Within ωB97M-V/C-PCM//B3LYP-D4, HF$_{2}$⁻-induced Si–O bond scission in Si(CH$_{3}$)(OH)$_{2}$–OH (low-k OSG cluster model) in aqueous solution (3 further explicit waters, etchant at 1 mol/L, associative path) (remark: this method missed its lab check) is found to have a Gibbs free energy of the reactant complex relative to the separated reactants at 25 °C of 7.5 kJ mol⁻¹, a ΔG at 25 °C from the separated reactants to the first transition state (Si–F bond formation with hydrogen transfer) of 66.9 kJ mol⁻¹, a Gibbs energy change from the separated reactants to the first intermediate (adduct) at 25 °C of 37.8 kJ mol⁻¹, a free energy of the second transition state (2 hydrogen transfers) with respect to the isolated reactants at 25 °C of 53.8 kJ mol⁻¹, a Gibbs free energy of the second intermediate (adduct) relative to the separated reactants at 25 °C of 41.7 kJ mol⁻¹ and a ΔG(separated reactants → adduct IM3) at 25 °C of 38.9 kJ mol⁻¹. Ge–O bond cleavage in Ge(GeH$_{3}$)$_{3}$–OH (germanium cluster model) by H$_{3}$PO$_{4}$ in aqueous solution (3 further explicit waters, etchant at 1 mol/L, associative path) was studied in PBE0-D3(BJ)/SMD//B3LYP-D4 (remark: this method missed its lab check), where its Gibbs free energy of the reactant complex relative to the separated reactants at 25 °C equals 6.9 kJ mol⁻¹, its free energy ΔG of the reaction intermediate referenced to infinitely separated reactants (adduct, 25 °C) equals 31.2 kJ mol⁻¹, its G$_{rel}$(TS2) at 25 °C (Ge–O bond rupture, isolated reactants = 0) equals 33.8 kJ mol⁻¹ and its free energy of the product complex with respect to the isolated reactants at 25 °C equals -9.9 kJ mol⁻¹. Within ωB97M-V/C-PCM//B3LYP-D4, the aqueous cleavage of the Sc-O bond of Sc(OH)F(H2O)-OSc(OH)2(H2O) (a cluster model of Sc2O3) by H3PO4 (3 further explicit waters, etchant at 1 mol/L, a path on which the metal first binds the new group) (remark: this method missed its lab check; includes the metal's uptake of water; the metal may hold too few waters; forms with a further bridge, which can be much lower, were left out) is found to have a Gibbs free energy of the reactant complex relative to the separated reactants at 25 °C of -92.0 kJ mol⁻¹, a free energy of the Sc–O bond-forming transition state TS1 relative to the isolated reactants at 25 °C of -95.4 kJ mol⁻¹, a Gibbs free energy of the first intermediate (bond intact, new non-water ligand on the metal) relative to the separated reactants at 25 °C of -152.7 kJ mol⁻¹, a ΔG(IM2) relative to isolated reactants (bond unbroken, new metal-bound group other than H₂O, T = 25 °C) of -114.5 kJ mol⁻¹ and a free energy of the product complex with respect to the isolated reactants at 25 °C of -104.7 kJ mol⁻¹. aqueous Si–N bond cleavage in Si(OH)$_{3}$-N(SiH$_{3}$)$_{2}$ (Si3N4 cluster model) by H2O with the assistance of NH$_{3}$ (3 further explicit waters, etchant at 1 mol/L, associative path) was studied in PBE0-D3(BJ)/SMD//B3LYP-D4 (remark: this method missed its lab check), where its Gibbs free energy of the reactant complex relative to the separated reactants at 25 °C equals 2.5 kJ mol⁻¹, its ΔG at 25 °C from the separated reactants to the first transition state (Si–O bond formation with hydrogen transfer) equals 56.7 kJ mol⁻¹, its free energy ΔG of the reaction intermediate referenced to infinitely separated reactants (adduct, 25 °C) equals 47.5 kJ mol⁻¹, its Gibbs free energy of TS2 (Si–N bond cleavage with H transfer) relative to the separated reactants at 25 °C equals 70.4 kJ mol⁻¹ and its free energy of the product complex with respect to the isolated reactants at 25 °C equals -8.9 kJ mol⁻¹. Si–C bond cleavage in the SiC or SiCO cluster model Si(CH$_{2}$SiH$_{3}$)(OH)$_{2}$-CH$_{2}$SiH$_{3}$ by HF$_{2}$⁻ in aqueous solution (3 further explicit waters, etchant at 1 mol/L, associative path) was studied in LC-ωPBE-D3(BJ)/SMD//B3LYP-D4 (remark: this method missed its lab check), where its Gibbs free energy of the reactant complex relative to the separated reactants at 25 °C equals 16.9 kJ mol⁻¹, its free energy of the Si–F bond-forming transition state TS1 relative to the isolated reactants at 25 °C equals 76.4 kJ mol⁻¹, its free energy ΔG of the reaction intermediate referenced to infinitely separated reactants (adduct, 25 °C) equals 56.2 kJ mol⁻¹, its relative Gibbs energy of TS2 at 25 °C (Si-C cleavage and 3 H transfers, separated reactants = 0) equals 167.9 kJ mol⁻¹ and its free energy of the product complex with respect to the isolated reactants at 25 °C equals -76.2 kJ mol⁻¹. Within LC-ωPBE-D3(BJ)/SMD//B3LYP-D4, the aqueous oxidation of the Si-H bond of Si(OSiH3)3-H (a cluster model of silicon's native oxide) by H2O2 with F⁻ (3 further explicit waters, etchant at 1 mol/L, its parts already together, multistep oxidation) (remark: this method missed its lab check) is found to have a Gibbs free energy of the reactant complex relative to the separated reactants at 25 °C of 33.7 kJ mol⁻¹, a ΔG at 25 °C from the separated reactants to the first transition state (Si–O bond formation with hydrogen transfer) of 60.2 kJ mol⁻¹, a free energy ΔG of the reaction intermediate referenced to infinitely separated reactants (adduct, 25 °C) of 54.1 kJ mol⁻¹, a Gibbs energy of the second transition state relative to the separated reactants (H-O forms, Si-H breaks, O-O breaks and 2 H transfers, 25 °C) of 131.9 kJ/mol and a free energy of the product complex with respect to the isolated reactants at 25 °C of -428.3 kJ mol⁻¹. the wet-etch step in which HCl in water breaks the Zr-O bond of the ZrO$_{2}$ cluster model ZrF$_{3}$-OZr(OH)$_{3}$ (3 further explicit waters, etchant at 1 mol/L, its parts already together, a path on which the metal first binds the new group) was studied in ωB97M-V/SMD//B3LYP-D4 (remark: this method missed its lab check; includes the metal's uptake of water; the metal may hold too few waters; forms with a further bridge, which can be much lower, were left out), where its Gibbs free energy of the reactant complex relative to the separated reactants at 25 °C equals -104.9 kJ mol⁻¹, its free energy of the Zr–Cl bond-forming transition state TS1 relative to the isolated reactants at 25 °C equals -85.5 kJ mol⁻¹, its relative Gibbs energy ΔG of the intermediate (bond uncleaved, incoming non-water group bound to the metal, 25 °C, separated reactants as zero) equals -137.9 kJ mol⁻¹, its G$_{rel}$(TS2) at 25 °C (Zr–O bond rupture, isolated reactants = 0) equals -80.6 kJ mol⁻¹ and its free energy of the product complex with respect to the isolated reactants at 25 °C equals -93.9 kJ mol⁻¹. the aqueous cleavage of the Si-O bond of Si(OH)3-OSiH3 (a cluster model of SiO2) by water (helped by HF) (3 further explicit waters, etchant at 1 mol/L, associative path) was studied in ωB97M-V/C-PCM//B3LYP-D4 (remark: this method missed its lab check), where its Gibbs free energy of the reactant complex relative to the separated reactants at 25 °C equals 34.2 kJ mol⁻¹, its free energy of the Si–O bond-forming transition state TS1 relative to the isolated reactants at 25 °C equals 61.7 kJ mol⁻¹, its Gibbs energy change from the separated reactants to the first intermediate (adduct) at 25 °C equals 64.0 kJ mol⁻¹, its Gibbs free energy of the second intermediate (adduct) relative to the separated reactants at 25 °C equals 96.5 kJ mol⁻¹, its ΔG(separated reactants → adduct IM3) at 25 °C equals 81.1 kJ mol⁻¹ and its free energy of the product complex with respect to the isolated reactants at 25 °C equals 40.0 kJ mol⁻¹. Within r2SCAN-D4/SMD//B3LYP-D4, the aqueous cleavage of the Sb-O bond of Sb(OH)2-OSb(OH)2 (a cluster model of the native oxide of a III-V compound of Sb) by H2O2 (keeping its O-O bond) (3 further explicit waters, etchant at 1 mol/L, associative path) (remark: this method missed its lab check) is found to have a Gibbs free energy of the reactant complex relative to the separated reactants at 25 °C of 8.6 kJ mol⁻¹, a Gibbs free energy of the first transition state (Sb-O bond formation and 2 H transfers) relative to the separated reactants at 25 °C of 49.5 kJ mol⁻¹, a free energy ΔG of the reaction intermediate referenced to infinitely separated reactants (adduct, 25 °C) of 16.6 kJ mol⁻¹ and a free energy of the product complex with respect to the isolated reactants at 25 °C of 15.3 kJ mol⁻¹. the aqueous cleavage of the Si-O bond of SiF-O at a corner of the cage Si4O6, whose other corners bear H (a cluster model of SiO2) by F⁻ (3 further explicit waters, etchant at 1 mol/L, associative path) was studied in ωB97M-V/SMD//B3LYP-D4 (remark: this method missed its lab check), where its Gibbs free energy of the reactant complex relative to the separated reactants at 25 °C equals 42.9 kJ mol⁻¹, its free energy ΔG of the reaction intermediate referenced to infinitely separated reactants (adduct, 25 °C) equals -17.1 kJ mol⁻¹, its G$_{rel}$(TS2) at 25 °C (Si–O bond rupture, isolated reactants = 0) equals -1.3 kJ mol⁻¹ and its free energy of the product complex with respect to the isolated reactants at 25 °C equals -78.6 kJ mol⁻¹. Within r2SCAN-D4/SMD//B3LYP-D4, aqueous Si-Si bond oxidation by H$_{2}$O$_{2}$ with added HCl in the Si(OH)$_{3}$-SiH$_{3}$ cluster used to model silicon (3 further explicit waters, etchant at 1 mol/L, its parts already together, multistep oxidation) (remark: this method missed its lab check) is found to have a Gibbs free energy of the reactant complex relative to the separated reactants at 25 °C of 1.7 kJ mol⁻¹, a free energy of the Si–O bond-forming transition state TS1 relative to the isolated reactants at 25 °C of 58.2 kJ mol⁻¹, a Gibbs energy change from the separated reactants to the first intermediate (adduct) at 25 °C of 48.2 kJ mol⁻¹, a ΔG‡(TS2, H transfer) measured from the separated reactants at 25 °C of 47.6 kJ mol⁻¹, a Gibbs free energy of the second intermediate (adduct) relative to the separated reactants at 25 °C of 44.7 kJ mol⁻¹ and a Gibbs energy of the third transition state relative to the separated reactants (Si-O forms, Si-Si breaks, O-O breaks and H transfer, 25 °C) of 45.1 kJ/mol. the splitting of the Si–O linkage of Si(NH$_{2}$)$_{3}$-OSiH$_{3}$ (a molecular model of silicon oxynitride) by HF acting with the H$_{3}$O⁺ cation in aqueous media (3 further explicit waters, etchant at 1 mol/L, its parts already together, associative path) was studied in PBE0-D3(BJ)/SMD//B3LYP-D4 (remark: this method missed its lab check), where its Gibbs free energy of the reactant complex relative to the separated reactants at 25 °C equals -38.5 kJ mol⁻¹, its Gibbs free energy of the first transition state (Si-F bond formation and 2 H transfers) relative to the separated reactants at 25 °C equals -20.0 kJ mol⁻¹, its Gibbs energy change from the separated reactants to the first intermediate (adduct) at 25 °C equals -64.6 kJ mol⁻¹, its Gibbs free energy of the second intermediate (adduct) relative to the separated reactants at 25 °C equals -111.6 kJ mol⁻¹, its free energy of the Si–O bond-forming transition state TS3 relative to the isolated reactants at 25 °C equals -70.7 kJ mol⁻¹ and its ΔG(separated reactants → adduct IM3) at 25 °C equals -99.9 kJ mol⁻¹. Within DLPNO-CCSD(T)/CBS//B3LYP-D4 plus ωB97M-V/SMD solvation, the aqueous cleavage of the Si-O bond of Si(OH)2F-OH by HF with H3O⁺ (3 further explicit waters, etchant at 1 mol/L, its parts already together, associative path) (remark: this method missed its lab check) is found to have a Gibbs free energy of the reactant complex relative to the separated reactants at 25 °C of 21.5 kJ mol⁻¹, a ΔG at 25 °C from the separated reactants to the first transition state (Si–F bond formation with hydrogen transfer) of 52.1 kJ mol⁻¹, a Gibbs energy change from the separated reactants to the first intermediate (adduct) at 25 °C of 31.1 kJ mol⁻¹, a Gibbs free energy of the second intermediate (adduct) relative to the separated reactants at 25 °C of 9.7 kJ mol⁻¹, a TS3 free energy vs. free reactants (Si-O bond rupture, 25 °C) of 16.7 kJ mol⁻¹ and a free energy of the product complex with respect to the isolated reactants at 25 °C of -2.5 kJ mol⁻¹. Within ωB97M-V/C-PCM//B3LYP-D4, the aqueous cleavage of the Si-N bond of SiF2-NH in the ring SiF2NH(SiH2NH)2 (a cluster model of silicon nitride) by water (3 further explicit waters, in pure water, associative path) (remark: this method missed its lab check) is found to have a Gibbs free energy of the reactant complex relative to the separated reactants at 25 °C of 33.1 kJ mol⁻¹, a free energy of the Si–O bond-forming transition state TS1 relative to the isolated reactants at 25 °C of 53.3 kJ mol⁻¹, a Gibbs energy change from the separated reactants to the first intermediate (adduct) at 25 °C of 48.3 kJ mol⁻¹, a ΔG‡(TS2, H transfer) measured from the separated reactants at 25 °C of 64.3 kJ mol⁻¹, a Gibbs free energy of the second intermediate (adduct) relative to the separated reactants at 25 °C of 30.7 kJ mol⁻¹ and a relative free energy of TS3 (2 H transfers, 25 °C, isolated reactants = 0) of 62.2 kJ mol⁻¹. Within PBE0-D3(BJ)/SMD//B3LYP-D4, the aqueous cleavage of the B-O bond of B(OH)2-OPO(OH)2 (a cluster model of borophosphosilicate glass) by OH⁻ (3 further explicit waters, etchant at 1 mol/L, associative path) (remark: this method missed its lab check) is found to have a Gibbs free energy of the reactant complex relative to the separated reactants at 25 °C of -89.8 kJ mol⁻¹, a free energy of the B–O bond-forming transition state TS1 relative to the isolated reactants at 25 °C of -56.6 kJ mol⁻¹, a Gibbs energy change from the separated reactants to the first intermediate (adduct) at 25 °C of -72.0 kJ mol⁻¹, a Gibbs free energy of the second intermediate (adduct) relative to the separated reactants at 25 °C of -76.9 kJ mol⁻¹, a TS3 free energy vs. free reactants (B-O bond rupture, 25 °C) of -59.3 kJ mol⁻¹ and a free energy of the product complex with respect to the isolated reactants at 25 °C of -102.7 kJ mol⁻¹. the aqueous cleavage of the Si-Si bond of Si(BH3⁻)(SiH3)(OH)-SiH3 (a cluster model of silicon with boron) by F⁻ (3 further explicit waters, etchant at 1 mol/L, direct path with no adduct) was studied in r2SCAN-D4/SMD//B3LYP-D4 (remark: this method missed its lab check; continuum solvation is poor at so high a charge), where its Gibbs free energy of the reactant complex relative to the separated reactants at 25 °C equals 19.9 kJ mol⁻¹, its Gibbs free energy of the first transition state (Si-F bond formation and Si-Si bond cleavage) relative to the separated reactants at 25 °C equals 86.7 kJ mol⁻¹, its ΔG of the intermediate vs. separated reactants (bond broken, new group bound to the center, 25 °C) equals 51.6 kJ mol⁻¹, its ΔG‡(TS2, H transfer) measured from the separated reactants at 25 °C equals 49.5 kJ mol⁻¹ and its free energy of the product complex with respect to the isolated reactants at 25 °C equals -36.1 kJ mol⁻¹.